DFT results

Compound	Symmetry	System	Method	Remark	Hole eff. mass (directional harmonic avg.) [m_0]
Mg2CdZnO4	P4/mmm	-	mBJ	doubtful	0.819
monoclinic Ge3Sc2Se3Te3	C2/m, No. 12	-0.8% axial strain in the [001] direction	GGA-PBE	doubtful: the gap is so narrow that the bands may be inverted	0.342
monoclinic Ge6SeTe5	Cm, No. 8	+2% equibiaxial strain in (001)	SCAN	doubtful	0.183
orthorhombic GeMoN2F4	Amm2, No. 38	-	PBE+D3(BJ)	doubtful	2.966